Calculated properties

Compound, Space group, Theory, Remark, Result
film of tetragonal HfO2(001) on monoclinic BiVO4(010), -, r2SCAN+rVV10 with HSE06 band edges, -, barrier height for holes going from HfO2 to BiVO4 -0.993 eV; barrier height for electrons going from BiVO4 to HfO2 2.17 eV
Ge/Si0.71875Ge0.28125 heterostructure grown on Si0.25Ge0.75(001), -, HSE06 with spin–orbit coupling, -, barrier height for electrons going from Ge to Si0.71875Ge0.28125 -0.499 eV; barrier height for holes going from Ge to Si0.71875Ge0.28125 0.520 eV; calculated bandgap of Ge 0.704 eV; calculated bandgap of Si0.71875Ge0.28125 0.725 eV
cubic HoTe(100)/cubic MnO(100) interface, -, r2SCAN+rVV10, this method failed a lab check: work of separation, work of separation W_sep 1.00 J/m2
tetragonal LaRh2As2, "P4/nmm, no. 129", r²SCAN, -, volume 18.6 Å³/atom
film of fcc Rh(111) on rhombohedral InSe(0001), -, r2SCAN+rVV10 with HSE06 band edges, this method failed a lab check: a barrier's change between two metals on one substrate, electron injection barrier 0.0892 eV; hole injection barrier 1.03 eV
film of chalcopyrite-type CuPN2(110) on monoclinic BiScO3(010), -, r2SCAN+rVV10 with HSE06 band edges, -, barrier height for holes going from CuPN2 to BiScO3 1.74 eV; barrier height for electrons going from BiScO3 to CuPN2 1.44 eV
hexagonal TaB2(10-12)/cubic Ag2O(110) interface, -, r2SCAN+rVV10, -, shortest interfacial contact distance 1.82 Å; interface dipole potential -0.616 eV
AgMg(110) on TaN-ended Ta2N(11−21) (ε-Fe2N structure), -, r2SCAN+rVV10, -, work of separation W_sep 2.35 J/m2; interfacial work of adhesion (bounded above by 2γ of the metal) 2.18 J/m2; equilibrium wetting angle θ_eq 0 deg; interfacial spacing d 2.27 Å
P-6m2 WC(10-11) on P-3m1 Ge2Sb2Te5(0001), -, r2SCAN+rVV10, this method failed a lab check: work of separation, work of separation W_sep 1.41 J/m2
film of cubic GeTe(100) on pyrite-type PtAs2(100), -, r2SCAN+rVV10 with HSE06 band edges, -, barrier height for electrons going from PtAs2 to GeTe 0.417 eV
film of cubic ZnGa2O4(110) on SiC(110) (F-43m), -, r2SCAN+rVV10 with HSE06 band edges, -, barrier height for holes going from ZnGa2O4 to SiC -1.67 eV; barrier height for electrons going from SiC to ZnGa2O4 0.529 eV
Pnma NiGe(001) on P4/nmm BiOF(001), -, r2SCAN+rVV10 with HSE06 band edges, this method failed a lab check: a barrier's change between two metals on one substrate, electron injection barrier 0.707 eV; hole injection barrier 3.50 eV
"Pm-3m TiTc(100) on Im-3m Mo(100), fit 4", -, r2SCAN+rVV10, -, work of separation W_sep 8.23 J/m2; shortest interfacial contact distance 2.67 Å; V_CPD 0.205 eV
interface between Re3Ba and HfO2, -, r²SCAN, a learned potential made the glass; this method failed a lab check: effective work function on HfO₂, EWF 3.34 eV
film of monoclinic In6S7(100) on cubic GaAs(110), -, r2SCAN+rVV10 with HSE06 band edges, -, barrier height for holes going from In6S7 to GaAs 0.363 eV; barrier height for electrons going from GaAs to In6S7 -0.238 eV
rhombohedral YPdAl4Ge2, "R-3m, no. 166", r2SCAN+rVV10, -, W_ad on Cu(001) (r²SCAN+rVV10) 2.25 J/m2; interface energy with Cu(001) (r2SCAN+rVV10) 0.92 J/m2; wetting ratio W_ad/2γ with Cu(001) (r²SCAN+rVV10) 0.551
bcc Nb(110)/cubic SiC2N4(110) interface, -, r2SCAN+rVV10, -, shortest interfacial contact distance 2.09 Å; interface dipole potential 0.419 eV
film of fcc Pd(100) on cubic BaSnO3(100), -, r2SCAN+rVV10 with HSE06 band edges, this method failed a lab check: a barrier's change between two metals on one substrate, electron injection barrier 0.338 eV; hole injection barrier 2.25 eV
cubic HfN(100)/hexagonal Ti2AlC(0001) interface, -, r2SCAN+rVV10, -, work of separation W_sep 2.87 J/m2; shortest interfacial contact distance 2.89 Å; V_CPD -2.59 eV
tetragonal FeCo3Al2, "P4/mmm, no. 123", r²SCAN, -, exothermicity of the reaction with Mg(s) 0.00 eV per Mg atom; first-step mass gain due to Mg uptake 0.0 %
"R-3m KNdS2(0001) on P63/mmc MoTe2(0001), fit 2", -, r2SCAN+rVV10 with HSE06 band edges, 4f levels left out, barrier height for holes going from KNdS2 to MoTe2 0.675 eV; barrier height for electrons going from MoTe2 to KNdS2 2.54 eV
bcc Ta(110)/cubic CaS(100) interface, -, r2SCAN+rVV10, -, shortest interfacial contact distance 2.59 Å; interface dipole potential 2.74 eV
rhombohedral GeSb2Te4(0001)/cubic CuCl(110) interface, -, r2SCAN+rVV10, -, work of separation W_sep 0.195 J/m2; shortest interfacial contact distance 2.49 Å; interface dipole potential -0.485 eV
Al0.6875Ga0.3125P/GaP heterostructure grown on Al0.125Ga0.875P(001), -, HSE06 with spin–orbit coupling, -, barrier height for electrons going from Al0.6875Ga0.3125P to GaP 0.405 eV; barrier height for holes going from Al0.6875Ga0.3125P to GaP -0.406 eV; calculated bandgap of Al0.6875Ga0.3125P 2.21 eV; calculated bandgap of GaP 2.21 eV